First-principles data

Task: estimate the PET-OMat-S (machine-learned potential) result for W2TaMo in Ama2, orthorhombic.
Answer: shear modulus (VRH average) 103.2 GPa, modulus of elasticity (Hill average) 271.6 GPa, Γ-point frequency of the computational cell's topmost phonon branch 234.9 1/cm, ΔE_mix vs. Ama2 WMo and Ama2 WTa -12.16 meV per atom, VRH Poisson's ratio 0.316 and isotropic aggregate V_P 4.912 km/s

Task: estimate the GGA-PBEsol result for a neutral Se-on-Nb antisite in a sheet of NbSSe (36-atom cell).
Answer: distance between the outermost atomic planes 3.389 Å, average displacement of first-nearest-neighbor atoms away from the defect site 0.137 Å and max. displacement of host atoms 0.284 Å

Task: estimate the GGA-PBEsol result for the point defect Al_Ge in Hf3Ge2 in P4/mbm, tetragonal (site fraction 1/12).
Answer: unit-cell parameter a 7.113 Å, lattice constant c 3.653 Å, mean distance between the dopant and its 9 nearest neighbours 2.782 Å and ΔV_atom/V_atom 0.357 %

Task: estimate the RPBE result for the ScInO3(0001) surface in R-3, rhombohedral (9.5 Å thin film).
Answer: ionisation energy 6.20 eV

Task: estimate the GGA-PBE result for the point defect V_Sr⁰ in BaSrF4 in Pmn21, orthorhombic (supercell of 24 atoms).
Answer: average displacement of first-nearest-neighbor atoms away from the defect site 0.244 Å and max. displacement of host atoms 0.498 Å

Q: What does r²SCAN give for AlInN2 in P-4m2?
A: The elastic Debye temperature θ_D is 557.1 K.

Task: estimate the GGA-PBE result for the (110) surface of InN in F-43m (12.5 Å film).
Answer: ionisation energy 5.15 eV

Q: What does GGA-PBEsol give for the InGaP2(11-20) surface in R-3m, rhombohedral (3.7 Å thin film)?
A: The mean density of states in a window of roughly ±0.2 eV centred on E_F is 0.295 states/eV per atom.

Task: estimate the GGA-PBE result for the point defect Cd_i⁰ in MgCdZnO3 in Cm, monoclinic (36-atom supercell, elemental reference states).
Answer: formation enthalpy 2.68 eV

Q: What does optB88-vdW give for Ge3Si in P-4m2, tetragonal?
A: The calculated HOMO-LUMO energy gap ΔE_HL is 0.106 eV.

Q: What does PBE+D3(BJ) give for As substituting for Te in BiSbSe2Te in R3m (25% As)?
A: The unit-cell parameter a is 4.118 Å, the lattice constant c is 28.56 Å, the mean distance between the dopant and its 6 nearest neighbours is 3.026 Å and the ΔV_atom/V_atom is -3.191 %.

Q: What does r²SCAN give for the point defect Br_Te in a sheet of MoSTe (site fraction 1/12) (remark: doubtful)?
A: The total magnetization of the cell is 0.500 μB and the maximum local spin moment is 0.123 μB.

Q: What does SevenNet-l3i5 (machine-learned potential) give for the point defect V_Si⁰ (4-fold site) in RuPdSi4 in R-3m, rhombohedral (24-atom supercell, elemental reference states)?
A: The formation enthalpy is 0.81 eV.

Task: estimate the PET-MAD-S 1.6 (machine-learned potential) result for ScInN2 in I41/amd.
Answer: average volume per atom 11.9 Å3/atom

Q: What does GGA-PBEsol give for the Cd4SeTe3(010) surface in Cm, monoclinic (9.2 Å thin film)?
A: The conduction band minimum below the vacuum level is 4.04 eV.

Task: estimate the r²SCAN+rVV10 result for the LaNi2Ge2(100) surface in I4/mmm, tetragonal (8.3 Å thin film) (remark: doubtful: it includes the strain energy of another functional's geometry).
Answer: surface energy 1.53 J/m2